Computed values

We ran r2SCAN+rVV10 on SrAs2P (C2/m, no. 12) and found that its total magnetic moment per atom is 0.00 μB per atom. When TiNbC2 (R-3m, no. 166) (pair: Nb Ti) is calculated with a learned potential, the lowest two-atom swap energy from a machine-learned potential (MLIP-relaxed cells, no DFT relaxation) is 0.00 eV and the MLIP energy of the most stable alternative ordering relative to the crystal (smallest cells, or any cell if clearly below the crystal, relaxed with the MLIP but not DFT) is -5 meV/atom. We ran r²SCAN on Ca2Hf7O16 (R-3, no. 148) and found that its r2SCAN high-frequency relative permittivity is 4.23. We ran r²SCAN on Sr4Ti3O10 (I4/mmm, no. 139) and found that its bulk modulus B is 163 GPa.